{"formula": "IrCoSi₂", "sg": "Pmn2₁, no. 31", "case": "in the IrPtSi₂ lattice", "xc": "WC", "average DOS within approximately ±0.2 eV of the Fermi level [states/eV per atom]": 0.800}